Formula	Symmetry	System	Method	Vacuum work function [eV]	measured
BaRu2AsP	P4/mmm	(001) surface	r2SCAN meta-GGA	1.4	-
(0 0 1) CaRhGe surface	P4/nmm	-	r2SCAN meta-GGA	2.3	-
(1 1 0) cubic BaSi₂ surface	-	-	DFT (PBE)	2.3	-
(1 0 1) Ce₂MoN₃ surface	Immm	-	r2SCAN+rVV10	2.5	-
hcp Pb	P63/mmc	(0001) surface	DFT (PBE)	3.8	Pb (A1 (fcc), Fm-3m): work function 4.02 eV (thermionic emission)
(0 0 1) BaPaRhIr surface	Pmmn	-	r2SCAN meta-GGA	1.9	-
(1 1 0) SrPtP surface	P2₁3	-	r2SCAN meta-GGA	2.3	-
(1 0 0) Sr₂Pd₆Tl surface	C2/m	-	r2SCAN meta-GGA	3.6	-
(011̄1) PdCu₂ surface	P3̄m1	-	DFT (PBE)	4.9	-
Ra3BiN	Pm-3m	(110) surface	r2SCAN+rVV10	1.7	-
(112̄0) AcAlSi surface	P6̄m2	-	r2SCAN meta-GGA	3.6	-
(1 0 3) CeCo₂Si₂ surface	I4/mmm	-	r2SCAN meta-GGA	3.8	-
(011̄2) Mg₂ThN₂ surface	P3̄m1	-	r2SCAN meta-GGA	3.7	-
LaNi2Si2	I4/mmm	(112) surface, no spin	r2SCAN+rVV10	3.9	-
(0 0 1) LaNiBi surface	P4/nmm	without spin polarization	r2SCAN+rVV10	2.6	-
(0001) Ba₂Pt surface	P3̄m1	-	DFT (PBE)	2.4	-
(1 0 2) SrPdO₂ surface	P4/mmm	-	r2SCAN meta-GGA	4.6	-
ThAs2	Pnma	(102) surface	r2SCAN+rVV10	4.2	-
(1 0 3) BaNi₂B₂ surface	I4/mmm	without spin polarization	r2SCAN meta-GGA	3.1	-
(0 0 1) NbPt₂ surface	Immm	-	DFT (PBE)	5.2	-
(0 0 1) CsSrRh₄Ge₄ surface	P4/mmm	-	r2SCAN meta-GGA	0.7	-
(101̄1) K₂Pd₃Sb surface	R3̄m	-	r2SCAN meta-GGA	2.1	-
(3 1 0) B2 LiMg surface	-	-	r2SCAN+rVV10	3.3	-
BaAuSi	P-6m2	(11-20) surface	DFT (PBE)	3.1	-